(001) Ni₂GaP surface (space group No. 14), 7.8 Å film by r²SCAN+rVV10 => density of states within about 0.2 eV of the Fermi energy 0.512 states/eV per atom
(110) Nb₂Ru₃Al surface (space group No. 123), 4.4 Å film by DFT (PBEsol) => density of states within about 0.2 eV of the Fermi energy 0.839 states/eV per atom
(010) Y₂Ni₂Ga surface (space group No. 71), 13.2 Å film by r²SCAN+rVV10 => density of states within about 0.2 eV of the Fermi energy 0.762 states/eV per atom
(110) FeB-type titanium monoboride surface, 5.4 Å film by MVS => density of states within about 0.2 eV of the Fermi energy 0.714 states/eV per atom